DFT results

When YMn2IrPd2 (Pmmm) is calculated with r2SCAN, the net spin moment is 0.04 μ_B/atom. When Fe₅Ga₂Si (I4/mmm, no. 139) is calculated with r2SCAN, the B_0 is 155 GPa.